DFT results

Task: estimate the HSE06 hybrid DFT result for ordered Mg0.5Zn0.5Ga3 in P4/mmm.
Answer: D(E) averaged from about 0.4 eV below to about 0.4 eV above EF 0.331 states/eV per atom

Task: estimate the TM result for Hg substituting for Al (site 1 of 2) in CuAl3 in I4/mmm (1 in 24).
Answer: D(E) averaged from about 0.4 eV below to about 0.4 eV above EF 0.369 states/eV per atom

Task: estimate the r2SCAN meta-GGA result for Al at the Sc position (site 1 of 2) in Sc6Se5Sn in C2/m (1 of 24 replaced).
Answer: D(E) averaged from about 0.4 eV below to about 0.4 eV above EF 0.503 states/eV per atom

Q: What does HSE06 hybrid DFT give for Se at the Ru position in modified-fluorite O2Ru (x_Se = 25%)?
A: The D(E) averaged from about 0.4 eV below to about 0.4 eV above EF is 0.227 states/eV per atom.

Task: estimate the rMS-RPBEl result for Pb substituting for In in Ti2NbIn in Fm-3m (1 in 8).
Answer: D(E) averaged from about 0.4 eV below to about 0.4 eV above EF 0.903 states/eV per atom

Task: estimate the DFT-LDA result for ordered HgSn2Te0.5S0.5Se2 in Cmmm.
Answer: D(E) averaged from about 0.4 eV below to about 0.4 eV above EF 0.345 states/eV per atom

Q: What does HISS give for a neutral Si-on-Cu antisite in Cu2NbSi4Zr in P4mm (32-atom host supercell)?
A: The D(E) averaged from about 0.4 eV below to about 0.4 eV above EF is 0.195 states/eV per atom.

Q: What does N12 give for a neutral Hf-on-Fe antisite (16-fold site) in HfFe5 in F-43m (24-atom cell)?
A: The D(E) averaged from about 0.4 eV below to about 0.4 eV above EF is 0.994 states/eV per atom, the electron spin polarization in an energy window around EF is -26.57 %, the total spin magnetic moment of the cell is 36.52 μ_B and the largest local spin magnetic moment μ_spin is 2.706 μ_B.

Q: What does HSE06 hybrid DFT give for Ga at the Au position in purple plague (Al2Au) in Fm-3m (x_Ga = 5%)?
A: The D(E) averaged from about 0.4 eV below to about 0.4 eV above EF is 0.245 states/eV per atom.

Q: What does r2SCAN meta-GGA give for Cu at the Ni position (site 2 of 4) in Ni7Pd in P4/mmm (x_Cu = 3.57%)?
A: The D(E) averaged from about 0.4 eV below to about 0.4 eV above EF is 1.160 states/eV per atom, the electron spin polarization in an energy window around EF is -73.90 %, the total spin magnetic moment of the cell is 20.96 μ_B and the largest local spin magnetic moment μ_spin is 0.838 μ_B.

Q: What does vdW-DF2 give for a neutral H interstitial defect in CoScSn4 in Fmmm (24-atom host supercell)?
A: The D(E) averaged from about 0.4 eV below to about 0.4 eV above EF is 0.535 states/eV per atom.

Q: What does BEEF-vdW give for Fe4Ni3Pd2Pt in P4mm?
A: The D(E) averaged from about 0.4 eV below to about 0.4 eV above EF is 0.900 states/eV per atom, the electron spin polarization in an energy window around EF is -49.48 % and the largest local spin magnetic moment μ_spin is 2.803 μ_B.

Q: What does optPBE-vdW give for a neutral Mg monovacancy in Ag2CaMg4 in P42/mnm (28-atom host supercell)?
A: The D(E) averaged from about 0.4 eV below to about 0.4 eV above EF is 0.438 states/eV per atom.

Q: What does GGA-PBEsol give for CGeSi8 in Cm?
A: The D(E) averaged from about 0.4 eV below to about 0.4 eV above EF is 0.095 states/eV per atom.

Task: estimate the r2SCAN+SOC result for As at the Ge position (9-fold site) in Ge4LaNi6 in P-6m2 (1 of 12 replaced).
Answer: D(E) averaged from about 0.4 eV below to about 0.4 eV above EF 0.578 states/eV per atom

Q: What does r2SCAN meta-GGA give for HfNiP2 in P4/nmm?
A: The D(E) averaged from about 0.4 eV below to about 0.4 eV above EF is 0.478 states/eV per atom.

Q: What does r2SCAN meta-GGA give for a neutral N monovacancy in AsGaInN in Pmm2 (32-atom host supercell)?
A: The D(E) averaged from about 0.4 eV below to about 0.4 eV above EF is 0.179 states/eV per atom.

Q: What does HSE06 hybrid DFT give for Li at the Ga position in Cu3GaSc2 in R-3m (1 of 4 replaced)?
A: The D(E) averaged from about 0.4 eV below to about 0.4 eV above EF is 0.518 states/eV per atom.

Q: What does r2SCAN meta-GGA give for W at the Mo position in Al6Cu2Mo in P-3m1 (1 of 4 replaced)?
A: The D(E) averaged from about 0.4 eV below to about 0.4 eV above EF is 0.380 states/eV per atom.

Q: What does r2SCAN+rVV10 give for Sn5BiSe6 in C2/m?
A: The D(E) averaged from about 0.4 eV below to about 0.4 eV above EF is 0.317 states/eV per atom.

Q: What does GGA-PBEsol give for AlCu2Ni in P4/mmm?
A: The D(E) averaged from about 0.4 eV below to about 0.4 eV above EF is 0.414 states/eV per atom, the Hill shear modulus is 66.35 GPa, the aggregate Young's modulus Y (VRH) is 176.2 GPa, the c11 is 212.8 GPa, the c12 is 162.3 GPa and the c13 is 139.4 GPa.

Q: What does SG4 give for Cl substituting for N in Hf2Zr2CN in Cmmm (1 in 4)?
A: The D(E) averaged from about 0.4 eV below to about 0.4 eV above EF is 0.506 states/eV per atom.

Task: estimate the GGA-PBEsol result for AgIn in Pmma.
Answer: D(E) averaged from about 0.4 eV below to about 0.4 eV above EF 0.282 states/eV per atom and ΔE_mix vs. P63/mmc Ag and P63/mmc In -18.81 meV/atom

Task: estimate the r2SCAN meta-GGA result for Ta2MnIn in P4/mmm.
Answer: D(E) averaged from about 0.4 eV below to about 0.4 eV above EF 0.627 states/eV per atom

Task: estimate the GGA-PBEsol result for a neutral B interstitial defect in Cu2PdPt8 in P-1 (33-atom host supercell).
Answer: D(E) averaged from about 0.4 eV below to about 0.4 eV above EF 1.060 states/eV per atom

Q: What does GAM give for W at the Cr position in CrMnRh6 in P4/mmm (1 of 4 replaced)?
A: The D(E) averaged from about 0.4 eV below to about 0.4 eV above EF is 1.093 states/eV per atom, the electron spin polarization in an energy window around EF is 26.69 %, the total spin magnetic moment of the cell is 16.7 μ_B and the largest local spin magnetic moment μ_spin is 3.614 μ_B.

Q: What does HISS give for AuCu2Sn3 in R-3c?
A: The D(E) averaged from about 0.4 eV below to about 0.4 eV above EF is 0.276 states/eV per atom.

Q: What does r2SCAN meta-GGA give for a neutral C interstitial defect in La4Sn3 in I-43d (28-atom host supercell) (remark: doubtful: the average over energy may be far from the value at the Fermi level itself, and can even change the other way)?
A: The D(E) averaged from about 0.4 eV below to about 0.4 eV above EF is 0.457 states/eV per atom.

Q: What does EV93 give for BaKO6Ta2 in I4/mmm?
A: The D(E) averaged from about 0.4 eV below to about 0.4 eV above EF is 0.179 states/eV per atom.

Q: What does r2SCAN+D3(BJ)-ATM give for a neutral Ge monovacancy (9-fold site) in Ge2PdSr2 in C2/m (30-atom host supercell)?
A: The D(E) averaged from about 0.4 eV below to about 0.4 eV above EF is 0.496 states/eV per atom.

Q: What does optB88-vdW give for a neutral Te-on-Ta antisite (next to 6 Se) in ordered TaWSe3.5Te0.5 in Pm (24-atom host supercell)?
A: The D(E) averaged from about 0.4 eV below to about 0.4 eV above EF is 0.441 states/eV per atom.

Task: estimate the r2SCAN+rVV10 result for Mo at the vanadium position in NbPV in P31m (1 of 9 replaced).
Answer: D(E) averaged from about 0.4 eV below to about 0.4 eV above EF 0.518 states/eV per atom